isolated Co atom on Cu(100) precovered with 1/4 monolayer of I | transition-state theory on r2SCAN+rVV10 (remark: not checked against measurements; the added element's arrangement is assumed) | Γ_hop per path in the easiest direction at 25 °C 650 s⁻¹ | Γ_hop per path in the easiest direction at 100 °C 59000 s⁻¹ | Γ_hop per path in the easiest direction at 250 °C 1e+07 s⁻¹ | Γ_hop per path in the easiest direction at 400 °C 1.7e+08 s⁻¹